Relaxed structures from a DFT study of interstitial Al at the C core of the Lomer edge dislocation in SiC (F-43m)

They can include metastable forms and reference structures, such as a clean host or a free molecule. Learned potentials proposed many of the starting structures, and made any amorphous part.

The defect in the dipole's cell (AlC280Si280, charge +1), relaxed in r2SCAN:
561
Lattice="15.3561 -15.482 -1.5404 15.3562 15.482 1.5401 0 0 12.3218" pbc="T T T"
Si 15.339 -13.819 0.002
C 13.932 -12.658 0.001
C 16.985 -12.722 0
Si 15.753 -9.399 0
Si 18.835 -9.433 -0.001
Si 12.74 -9.332 0
Si 9.731 -9.223 0.001
C 14.275 -8.275 -0.001
C 17.316 -8.302 -0.001
C 20.438 -8.337 -0.002
C 8.191 -8.212 0
C 11.27 -8.224 0
Si 6.657 -5.172 0
Si 9.726 -5.172 0
Si 12.727 -5.082 0
Si 15.718 -4.994 0
Si 18.813 -4.936 -0.006
Si 25.18 -4.898 0.009
Si 21.988 -4.842 -0.021
C 8.191 -4.185 0
C 5.191 -4.067 0
C 11.192 -4.067 0
C 14.15 -3.911 -0.001
C 17.192 -3.857 -0.002
C 20.327 -3.761 -0.014
C 26.822 -3.81 0.003
C 23.636 -3.705 0.004
Si 7.042 -1.043 -0.001
Si 9.334 -1.043 -0.001
Si 4.199 -0.677 0
Si 12.173 -0.676 -0.001
Si 1.165 -0.583 0
Si 15.198 -0.576 -0.001
Si 18.246 -0.495 0.002
Si 28.805 -0.522 -0.001
Si 25.692 -0.397 0.005
Si 21.218 -0.296 0.072
C 15.085 -14.908 1.539
Si 14.086 -11.57 1.541
Si 17.136 -11.628 1.54
C 18.769 -10.553 1.539
C 15.671 -10.492 1.54
C 12.676 -10.394 1.537
Si 8.192 -7.197 1.541
Si 11.271 -7.201 1.541
Si 14.284 -7.205 1.54
Si 17.325 -7.189 1.538
Si 20.441 -7.184 1.534
Si 23.553 -7.191 1.537
C 6.648 -6.189 1.541
C 9.735 -6.19 1.541
C 12.773 -6.13 1.541
C 15.78 -6.087 1.54
C 18.864 -6.064 1.536
C 21.998 -6.004 1.529
Si 8.19 -3.18 1.54
Si 5.26 -3.023 1.54
Si 11.119 -3.022 1.54
Si 14.024 -2.825 1.539
Si 17.068 -2.758 1.538
Si 20.217 -2.667 1.537
Si 26.881 -2.683 1.537
Si 23.571 -2.525 1.507
C 6.776 -2.052 1.54
C 9.602 -2.052 1.54
C 3.944 -1.76 1.539
C 12.433 -1.759 1.539
C 15.44 -1.666 1.538
C 18.52 -1.599 1.534
C 28.565 -1.615 1.537
C 21.696 -1.452 1.522
C 25.367 -1.484 1.531
Si 6.246 1.439 1.54
Si 10.127 1.44 1.54
Si 3.067 1.601 1.541
Si 13.302 1.605 1.541
Si 16.377 1.677 1.546
Si 27.679 1.751 1.546
Si 24.834 2.042 1.539
Si 22.234 2.058 1.547
C 8.187 2.416 1.54
C 4.792 2.661 1.54
C 11.58 2.662 1.54
C 14.737 2.766 1.542
C 20.689 3.032 1.537
C 26.384 3.014 1.531
C 23.539 3.272 1.516
Si 6.627 5.959 1.539
Si 9.755 5.955 1.54
Si 12.903 6.042 1.541
Si 15.98 6.087 1.543
Si 18.993 6.158 1.543
Si 22.005 6.262 1.541
C 8.194 7.126 1.539
C 11.307 7.132 1.542
C 14.423 7.176 1.542
C 17.459 7.21 1.541
C 20.467 7.261 1.541
Si 19.014 10.399 1.54
Si 12.96 10.514 1.546
Si 16.031 10.482 1.541
C 14.56 11.613 1.54
C 17.593 11.568 1.54
Si 19.363 1.801 1.575
C 17.771 2.856 1.554
Si 15.332 -13.822 3.08
C 13.927 -12.66 3.08
C 16.981 -12.723 3.08
Si 15.752 -9.399 3.079
Si 18.835 -9.432 3.078
Si 12.737 -9.336 3.08
Si 9.727 -9.234 3.08
C 14.273 -8.277 3.08
C 17.315 -8.301 3.079
C 20.437 -8.335 3.077
C 8.192 -8.216 3.08
C 11.265 -8.23 3.08
Si 6.655 -5.17 3.08
Si 9.726 -5.17 3.08
Si 12.73 -5.08 3.08
Si 15.722 -4.992 3.08
Si 18.81 -4.944 3.079
Si 21.965 -4.86 3.073
Si 25.134 -4.871 3.076
C 8.19 -4.184 3.08
C 5.186 -4.066 3.08
C 11.194 -4.066 3.08
C 14.155 -3.91 3.08
C 17.201 -3.858 3.079
C 20.324 -3.782 3.078
C 26.769 -3.793 3.08
C 23.546 -3.666 3.069
Si 7.041 -1.042 3.08
Si 9.336 -1.042 3.08
Si 4.19 -0.678 3.08
Si 12.186 -0.677 3.08
Si 1.146 -0.585 3.08
Si 15.229 -0.58 3.08
Si 18.324 -0.51 3.08
Si 28.759 -0.522 3.08
Si 21.515 -0.37 3.084
Si 25.564 -0.38 3.08
C 5.906 0.379 3.08
C 10.469 0.379 3.08
C 2.813 0.516 3.08
C 13.56 0.519 3.079
C 16.641 0.583 3.079
C 19.729 0.683 3.083
C 27.345 0.663 3.079
C 22.718 1.043 3.073
C 24.36 1.037 3.075
Si 8.187 3.587 3.08
Si 4.916 3.769 3.08
Si 11.459 3.768 3.081
Si 14.593 3.857 3.083
Si 17.634 3.932 3.089
Si 20.605 4.091 3.082
Si 26.481 4.076 3.078
Si 23.544 4.254 3.073
C 6.6 4.796 3.08
C 9.776 4.794 3.08
C 12.964 4.926 3.082
C 16.054 5 3.085
C 19.052 5.099 3.08
C 22.02 5.244 3.076
C 25.071 5.238 3.074
Si 11.313 8.275 3.085
Si 14.42 8.284 3.083
Si 17.455 8.278 3.082
Si 20.468 8.283 3.082
C 9.77 9.444 3.087
C 12.887 9.399 3.085
C 15.96 9.391 3.082
C 18.966 9.352 3.081
Si 14.669 12.716 3.079
Si 17.711 12.655 3.08
C 16.291 13.81 3.079
C 15.086 -14.908 4.62
Si 14.086 -11.57 4.618
Si 17.136 -11.628 4.619
C 18.769 -10.552 4.619
C 15.671 -10.492 4.619
C 12.676 -10.394 4.622
Si 8.191 -7.197 4.619
Si 11.271 -7.2 4.618
Si 14.284 -7.204 4.619
Si 17.323 -7.191 4.62
Si 20.436 -7.188 4.62
Si 23.545 -7.191 4.62
C 6.647 -6.189 4.619
C 9.735 -6.189 4.619
C 12.773 -6.13 4.619
C 15.781 -6.086 4.619
C 18.861 -6.068 4.62
C 21.99 -6.013 4.62
Si 8.189 -3.179 4.62
Si 5.258 -3.022 4.62
Si 11.121 -3.022 4.62
Si 14.03 -2.824 4.62
Si 17.079 -2.758 4.62
Si 20.236 -2.665 4.62
Si 26.854 -2.673 4.62
Si 23.547 -2.529 4.62
C 6.775 -2.052 4.62
C 9.603 -2.052 4.62
C 3.94 -1.761 4.62
C 12.438 -1.76 4.62
C 15.45 -1.668 4.62
C 18.54 -1.607 4.62
C 28.548 -1.616 4.62
C 21.753 -1.478 4.62
C 25.335 -1.487 4.62
Si 6.243 1.439 4.62
Si 10.131 1.438 4.62
Si 3.062 1.6 4.62
Si 13.312 1.602 4.62
Si 16.396 1.668 4.62
Si 27.666 1.747 4.62
Si 19.413 1.762 4.62
Si 22.246 2.068 4.62
Si 24.835 2.06 4.62
C 8.186 2.416 4.62
C 4.79 2.661 4.62
C 11.585 2.66 4.62
C 14.748 2.761 4.62
C 17.798 2.836 4.62
C 20.696 3.035 4.62
C 26.388 3.024 4.62
C 23.543 3.293 4.62
Si 6.625 5.96 4.619
Si 9.752 5.956 4.62
Si 12.902 6.043 4.622
Si 15.978 6.09 4.621
Si 18.997 6.156 4.62
Si 22.01 6.254 4.62
C 8.19 7.128 4.619
C 11.304 7.133 4.623
C 14.42 7.178 4.622
C 17.46 7.209 4.621
C 20.471 7.257 4.62
Si 19.007 10.402 4.62
Si 12.93 10.528 4.621
Si 16.015 10.487 4.62
C 14.535 11.618 4.62
C 17.581 11.57 4.62
Si 15.34 -13.819 6.157
C 13.932 -12.658 6.159
C 16.985 -12.722 6.159
Si 15.753 -9.398 6.16
Si 18.835 -9.433 6.161
Si 12.74 -9.332 6.159
Si 9.731 -9.223 6.158
C 14.275 -8.275 6.16
C 17.316 -8.301 6.161
C 20.437 -8.335 6.162
C 8.191 -8.212 6.16
C 11.27 -8.224 6.159
Si 6.655 -5.171 6.16
Si 9.726 -5.171 6.159
Si 12.73 -5.08 6.159
Si 15.722 -4.992 6.16
Si 18.81 -4.944 6.161
Si 21.965 -4.86 6.166
Si 25.134 -4.871 6.163
C 8.19 -4.184 6.16
C 5.186 -4.067 6.16
C 11.194 -4.066 6.16
C 14.155 -3.911 6.16
C 17.201 -3.858 6.16
C 20.324 -3.782 6.161
C 26.769 -3.793 6.159
C 23.546 -3.666 6.17
Si 7.041 -1.042 6.16
Si 9.336 -1.043 6.16
Si 4.19 -0.678 6.16
Si 12.186 -0.677 6.16
Si 1.146 -0.585 6.16
Si 15.229 -0.58 6.16
Si 18.324 -0.51 6.159
Si 28.759 -0.522 6.159
Si 21.515 -0.37 6.156
Si 25.564 -0.38 6.159
C 5.906 0.379 6.16
C 10.469 0.379 6.16
C 2.813 0.516 6.16
C 13.56 0.519 6.16
C 16.641 0.583 6.16
C 19.73 0.683 6.156
C 27.345 0.663 6.16
C 22.719 1.043 6.166
C 24.36 1.037 6.165
Si 8.186 3.587 6.16
Si 4.916 3.769 6.16
Si 11.458 3.767 6.159
Si 14.593 3.856 6.158
Si 17.634 3.931 6.151
Si 20.605 4.09 6.157
Si 26.481 4.076 6.162
Si 23.543 4.254 6.166
C 6.6 4.797 6.16
C 9.774 4.794 6.16
C 12.965 4.924 6.159
C 16.054 4.999 6.156
C 19.052 5.098 6.16
C 22.02 5.244 6.164
C 25.071 5.238 6.166
Si 11.301 8.285 6.16
Si 14.412 8.288 6.16
Si 17.451 8.28 6.159
Si 20.466 8.284 6.159
C 12.874 9.407 6.16
C 15.953 9.394 6.16
C 18.963 9.353 6.159
C 9.747 9.462 6.16
Si 14.655 12.718 6.16
Si 17.705 12.656 6.16
C 16.282 13.809 6.16
C 15.106 -14.904 7.699
Si 14.088 -11.568 7.699
Si 17.138 -11.628 7.7
C 18.769 -10.553 7.7
C 15.672 -10.492 7.7
C 12.68 -10.39 7.7
Si 8.191 -7.196 7.699
Si 11.272 -7.199 7.699
Si 14.285 -7.204 7.699
Si 17.325 -7.189 7.702
Si 20.441 -7.184 7.705
Si 23.553 -7.191 7.702
C 6.647 -6.189 7.7
C 9.735 -6.189 7.7
C 12.774 -6.129 7.699
C 15.781 -6.087 7.7
C 18.864 -6.064 7.704
C 21.999 -6.005 7.71
Si 8.189 -3.18 7.7
Si 5.26 -3.023 7.7
Si 11.119 -3.023 7.7
Si 14.024 -2.825 7.7
Si 17.068 -2.758 7.702
Si 20.218 -2.667 7.703
Si 26.881 -2.683 7.702
Si 23.571 -2.525 7.732
C 6.776 -2.053 7.7
C 9.602 -2.052 7.7
C 3.944 -1.76 7.7
C 12.433 -1.759 7.701
C 15.44 -1.666 7.702
C 18.52 -1.599 7.705
C 28.565 -1.615 7.702
C 21.696 -1.452 7.717
C 25.367 -1.484 7.708
Si 6.246 1.439 7.699
Si 10.126 1.439 7.699
Si 3.067 1.601 7.699
Si 13.302 1.604 7.699
Si 16.377 1.677 7.694
Si 19.363 1.8 7.665
Si 27.679 1.751 7.694
Si 24.834 2.042 7.7
Si 22.234 2.058 7.692
C 8.186 2.416 7.699
C 4.792 2.661 7.7
C 11.58 2.661 7.699
C 14.737 2.765 7.698
C 17.771 2.855 7.686
C 20.689 3.031 7.702
C 26.384 3.014 7.708
C 23.539 3.272 7.724
Si 6.626 5.96 7.701
Si 9.752 5.956 7.699
Si 12.901 6.042 7.697
Si 15.978 6.087 7.696
Si 18.992 6.158 7.696
Si 22.005 6.262 7.698
C 8.19 7.128 7.701
C 11.304 7.132 7.696
C 14.42 7.176 7.697
C 17.457 7.21 7.698
C 20.466 7.261 7.699
Si 19.007 10.402 7.699
Si 12.93 10.528 7.699
Si 16.015 10.486 7.7
C 14.535 11.617 7.7
C 17.581 11.569 7.7
Si 15.345 -13.818 9.24
C 13.935 -12.657 9.24
C 16.988 -12.722 9.24
Si 15.754 -9.398 9.24
Si 18.836 -9.433 9.241
Si 12.74 -9.331 9.24
Si 9.732 -9.221 9.24
C 14.276 -8.274 9.24
C 17.316 -8.302 9.241
C 20.438 -8.337 9.242
C 8.19 -8.212 9.24
C 11.271 -8.223 9.24
Si 6.657 -5.172 9.24
Si 9.726 -5.172 9.24
Si 12.727 -5.081 9.24
Si 15.718 -4.994 9.24
Si 18.813 -4.936 9.245
Si 25.18 -4.898 9.231
C 8.191 -4.185 9.24
C 5.191 -4.067 9.24
C 11.192 -4.067 9.24
C 14.15 -3.911 9.241
C 17.192 -3.857 9.242
C 26.822 -3.81 9.236
C 23.636 -3.704 9.236
Si 7.042 -1.043 9.24
Si 9.333 -1.044 9.24
Si 4.199 -0.677 9.24
Si 12.173 -0.676 9.24
Si 1.165 -0.583 9.24
Si 15.198 -0.576 9.24
Si 18.247 -0.496 9.237
Si 28.805 -0.522 9.24
Si 25.692 -0.397 9.234
Si 21.218 -0.296 9.167
C 5.91 0.38 9.24
C 10.462 0.381 9.24
C 2.823 0.518 9.24
C 13.543 0.523 9.24
C 16.601 0.596 9.239
C 27.384 0.669 9.238
C 19.611 0.755 9.196
Si 8.187 3.587 9.24
Si 4.917 3.769 9.24
Si 11.456 3.768 9.239
Si 14.587 3.858 9.238
Si 17.628 3.932 9.234
Si 20.593 4.102 9.232
Si 26.485 4.085 9.237
Si 23.544 4.28 9.238
C 6.601 4.796 9.241
C 9.775 4.794 9.24
C 12.961 4.927 9.239
C 16.051 4.999 9.238
C 19.044 5.103 9.238
C 25.076 5.249 9.24
C 22.012 5.252 9.24
Si 11.313 8.275 9.235
Si 14.42 8.283 9.237
Si 17.454 8.278 9.239
Si 20.466 8.284 9.239
C 9.77 9.444 9.233
C 12.887 9.398 9.235
C 15.959 9.391 9.238
C 18.964 9.353 9.239
Si 14.669 12.716 9.241
Si 17.711 12.655 9.24
C 16.291 13.81 9.241
Si 21.988 -4.842 9.261
C 20.327 -3.761 9.254
C 22.669 1.017 9.292
C 24.382 0.997 9.282
C 15.105 -14.904 10.782
Si 14.088 -11.568 10.782
Si 17.138 -11.628 10.781
C 18.77 -10.553 10.781
C 15.673 -10.492 10.781
C 12.68 -10.39 10.781
Si 8.192 -7.196 10.781
Si 11.272 -7.199 10.781
Si 14.285 -7.204 10.781
Si 17.325 -7.189 10.781
Si 20.441 -7.186 10.781
Si 23.558 -7.193 10.781
C 6.648 -6.189 10.781
C 9.735 -6.189 10.781
C 12.773 -6.129 10.781
C 15.781 -6.087 10.781
C 18.864 -6.066 10.781
C 22.002 -6.013 10.781
Si 8.19 -3.181 10.781
Si 5.267 -3.024 10.781
Si 11.113 -3.024 10.781
Si 14.005 -2.825 10.781
Si 17.019 -2.754 10.781
Si 27.048 -2.705 10.78
Si 20.129 -2.607 10.781
Si 24.01 -2.604 10.781
C 6.78 -2.053 10.781
C 9.599 -2.052 10.781
C 3.958 -1.759 10.781
C 12.421 -1.758 10.781
C 15.406 -1.661 10.781
C 18.429 -1.588 10.781
C 28.666 -1.615 10.781
C 25.672 -1.51 10.78
C 21.249 -1.167 10.781
Al 23.086 -0.456 10.781
Si 6.247 1.44 10.781
Si 10.123 1.44 10.781
Si 3.07 1.602 10.781
Si 13.296 1.606 10.781
Si 16.365 1.68 10.781
Si 19.354 1.798 10.781
Si 27.685 1.755 10.78
Si 22.22 2.141 10.781
Si 24.842 2.086 10.781
C 8.186 2.416 10.781
C 4.793 2.661 10.781
C 11.577 2.662 10.781
C 14.731 2.768 10.781
C 17.766 2.852 10.781
C 20.664 3.05 10.781
C 26.396 3.026 10.781
C 23.546 3.312 10.781
Si 6.627 5.959 10.781
Si 9.755 5.955 10.781
Si 12.902 6.042 10.78
Si 15.979 6.087 10.78
Si 18.992 6.158 10.78
Si 22.003 6.264 10.78
C 8.194 7.126 10.781
C 11.307 7.132 10.779
C 14.422 7.176 10.779
C 17.458 7.21 10.78
C 20.465 7.261 10.78
Si 19.014 10.4 10.78
Si 12.96 10.514 10.774
Si 16.03 10.481 10.779
C 14.56 11.613 10.78
C 17.592 11.569 10.781
C 5.91 0.38 12.321
C 10.462 0.381 12.321
C 2.823 0.518 12.322
C 13.544 0.523 12.322
C 16.601 0.597 12.323
C 27.384 0.669 12.323
C 22.669 1.017 12.269
C 24.382 0.997 12.279
Si 8.187 3.587 12.321
Si 4.918 3.769 12.321
Si 11.456 3.768 12.322
Si 14.588 3.859 12.323
Si 17.628 3.933 12.327
Si 20.593 4.102 12.329
Si 26.485 4.085 12.324
Si 23.544 4.28 12.323
C 6.601 4.796 12.321
C 9.776 4.794 12.321
C 12.962 4.927 12.322
C 16.051 4.999 12.323
C 19.044 5.103 12.323
C 25.076 5.249 12.321
C 22.012 5.252 12.321
Si 11.318 8.276 12.321
Si 14.424 8.282 12.321
Si 17.456 8.277 12.321
Si 20.467 8.284 12.322
C 9.774 9.446 12.321
C 12.893 9.399 12.321
C 15.963 9.391 12.321
C 18.967 9.352 12.321
Si 14.731 12.713 12.321
Si 17.734 12.654 12.321
C 16.329 13.812 12.321
C 19.611 0.755 12.366
